Calculations on TaPt2Al (P4/mmm) with AM05 yield a density of states within about 0.2 eV of the Fermi level of 0.644 states/eV per atom and a mean Fermi velocity of 4.559 10⁵ m/s. With DFT-PBEsol, we obtain for hR24-tungsten triboride a density of states within about 0.2 eV of the Fermi level of 0.097 states/eV per atom, a shear modulus (Hill average) of 247.2 GPa, a Young's modulus (Hill average) of 582.0 GPa, an elastic constant C11 of 651.7 GPa, an elastic constant C12 of 109.2 GPa and an elastic constant C13 of 179.7 GPa. Calculations on trigonal RuRh2 (P-3m1) with DFT-PBEsol yield a density of states within about 0.2 eV of the Fermi level of 1.067 states/eV per atom, a mean Fermi velocity of 5.460 10⁵ m/s, a Drude plasma energy (mean over directions) of 8.819 eV, a Drude plasma energy (in the basal plane) of 9.374 eV, a Drude plasma energy (along c) of 7.587 eV and a resistivity times mean free path, ρλ (mean over directions) of 4.198 10⁻¹⁶ Ω m². With DFT-PBEsol, we obtain for VWCo2Sb2 (P-4m2) a density of states within about 0.2 eV of the Fermi level of 1.030 states/eV per atom, a spin polarisation near the Fermi level of 81.48 % and a largest spin moment on one atom of 1.963 μB. Calculations on L21 TaRu2Al with r2SCAN+SOC yield a density of states within about 0.2 eV of the Fermi level of 0.018 states/eV per atom. With DFT-PBEsol, we obtain for cubic La2AuCu (Fm-3m) a density of states within about 0.2 eV of the Fermi level of 0.961 states/eV per atom and a mean Fermi velocity of 3.672 10⁵ m/s. With DFT-r2SCAN, we obtain for Hf3Ni (P4/mmm) a density of states within about 0.2 eV of the Fermi level of 0.991 states/eV per atom, a mean Fermi velocity of 2.875 10⁵ m/s, a Drude plasma energy (mean over directions) of 3.958 eV, a Drude plasma energy (in the basal plane) of 4.050 eV, a Drude plasma energy (along c) of 3.768 eV and a resistivity times mean free path, ρλ (mean over directions) of 11.35 10⁻¹⁶ Ω m². Calculations on D019 Ni3In with WC yield a density of states within about 0.2 eV of the Fermi level of 1.145 states/eV per atom, a spin polarisation near the Fermi level of -35.42 % and a largest spin moment on one atom of 0.166 μB. With LDA+U, we obtain for Cu2GaAlO2Se2 (C2) a density of states within about 0.2 eV of the Fermi level of 0.021 states/eV per atom. With PBEsol+SOC, we obtain for tetragonal TaPd (P4/nmm) (-3% biaxial strain in the (001) plane) a density of states within about 0.2 eV of the Fermi level of 0.581 states/eV per atom. Calculations on tetragonal YCo2B2 (I4/mmm) with DFT-r2SCAN yield a density of states within about 0.2 eV of the Fermi level of 0.311 states/eV per atom, a Drude plasma energy (mean over directions) of 4.336 eV, a Drude plasma energy (in the basal plane) of 3.911 eV, a Drude plasma energy (along c) of 5.080 eV, a resistivity times mean free path, ρλ (mean over directions) of 14.37 10⁻¹⁶ Ω m² and a resistivity times mean free path, ρλ (in the basal plane) of 18.30 10⁻¹⁶ Ω m². With LDA (VWN), we obtain for cubic Hf2PdAu (Fm-3m) a density of states within about 0.2 eV of the Fermi level of 1.013 states/eV per atom and a mean Fermi velocity of 4.343 10⁵ m/s. Calculations on LaIrZn (P-6m2) (+1.6% uniaxial strain along [1-100]) with SOGGA yield a density of states within about 0.2 eV of the Fermi level of 0.476 states/eV per atom, a mean Fermi velocity of 4.201 10⁵ m/s, an energy relative to the unstrained cell of 0.222 meV/atom and a uniaxial stress, positive in tension of 0.034 GPa. Calculations on tetragonal W5Al (P4/mmm) (on the lattice of Cr5Al) with DFT-r2SCAN yield a density of states within about 0.2 eV of the Fermi level of 0.706 states/eV per atom. Calculations on orthorhombic Sn2Ge5C (Cmm2) (+1.6% biaxial strain in the (100) plane) with rSCAN yield a density of states within about 0.2 eV of the Fermi level of 0.120 states/eV per atom. Calculations on tetragonal PdAuIn2 (P4/mmm) with WC+SOC yield a density of states within about 0.2 eV of the Fermi level of 0.281 states/eV per atom and a mean Fermi velocity of 9.821 10⁵ m/s. With DFT-PBEsol, we obtain for cubic YAuAgAl (F-43m) (on the lattice of YAuAgIn) a density of states within about 0.2 eV of the Fermi level of 0.412 states/eV per atom, a mean Fermi velocity of 6.819 10⁵ m/s, a Drude plasma energy (mean over directions) of 5.092 eV and a resistivity times mean free path, ρλ (mean over directions) of 14.14 10⁻¹⁶ Ω m². Calculations on orthorhombic Nb5Pd (Cmmm) (+2% biaxial strain in the (010) plane, other dimensions held) with r2SCAN+D3(BJ) yield a density of states within about 0.2 eV of the Fermi level of 0.856 states/eV per atom, an energy relative to the unstrained cell of 17.05 meV/atom and a mean in-plane stress, positive in tension of 7.620 GPa. Calculations on MgPt2Ga (P4/mmm) with DFT-HSE06 yield a density of states within about 0.2 eV of the Fermi level of 0.185 states/eV per atom and a mean Fermi velocity of 12.32 10⁵ m/s. With DFT-PBEsol, we obtain for hexagonal HfZrZn (P63/mmc) a density of states within about 0.2 eV of the Fermi level of 1.260 states/eV per atom, a shear modulus (Hill average) of 42.45 GPa, a Young's modulus (Hill average) of 113.0 GPa, an elastic constant C11 of 168.7 GPa, an elastic constant C12 of 109.9 GPa and an elastic constant C13 of 66.48 GPa. With SOGGA, we obtain for TaNbGe3As (Cm) a density of states within about 0.2 eV of the Fermi level of 0.515 states/eV per atom. With DFT-r2SCAN, we obtain for Ca2Co2BSi (Immm) (-3% biaxial strain in the (100) plane) a density of states within about 0.2 eV of the Fermi level of 0.446 states/eV per atom and a mean in-plane stress, positive in tension of -4.717 GPa. With OFR2, we obtain for cubic TiNi2Pb (Fm-3m) a density of states within about 0.2 eV of the Fermi level of 0.630 states/eV per atom and a mean Fermi velocity of 3.358 10⁵ m/s. Calculations on rhombohedral MnCo2Zn4 (R-3m) (on the lattice of MnCo2Al4) with DFT-PBEsol yield a density of states within about 0.2 eV of the Fermi level of 0.559 states/eV per atom, a spin polarisation near the Fermi level of -0.34 % and a largest spin moment on one atom of 3.083 μB. Calculations on TlSiTe3 (C2/m) with rVV10 yield a density of states within about 0.2 eV of the Fermi level of 0.557 states/eV per atom. With DFT (LDA), we obtain for cubic Pd2CuAs (Fm-3m) a density of states within about 0.2 eV of the Fermi level of 0.406 states/eV per atom and a mean Fermi velocity of 6.526 10⁵ m/s. With DFT (LDA), we obtain for Rb2PdF5 (P4/mmm) a density of states within about 0.2 eV of the Fermi level of 0.062 states/eV per atom. Calculations on orthorhombic V2GeSn (Pmm2) with HISS yield a density of states within about 0.2 eV of the Fermi level of 0.421 states/eV per atom. Calculations on trigonal Al4N2PAs (P3m1) (on the lattice of Ga4N2PAs) with DFT-r2SCAN yield a density of states within about 0.2 eV of the Fermi level of 0.047 states/eV per atom. With vdW-DF-cx, we obtain for tetragonal MgCdPt2In2 (P-4m2) a density of states within about 0.2 eV of the Fermi level of 0.407 states/eV per atom. With DFT-r2SCAN, we obtain for orthorhombic Y2Rh2Cu (Immm) a density of states within about 0.2 eV of the Fermi level of 0.509 states/eV per atom, a shear modulus (Hill average) of 34.48 GPa, a Young's modulus (Hill average) of 94.16 GPa, a Poisson's ratio (Hill average) of 0.365, a longitudinal speed of sound in a polycrystal of 4.591 km/s and a transverse speed of sound in a polycrystal of 2.115 km/s. With DFT-PBEsol, we obtain for rhombohedral Ta2NbMoC3 (R3m) a density of states within about 0.2 eV of the Fermi level of 0.443 states/eV per atom, a shear modulus (Hill average) of 154.9 GPa, a Young's modulus (Hill average) of 395.8 GPa, an elastic constant C11 of 513.1 GPa, an elastic constant C12 of 182.2 GPa and an elastic constant C13 of 189.9 GPa.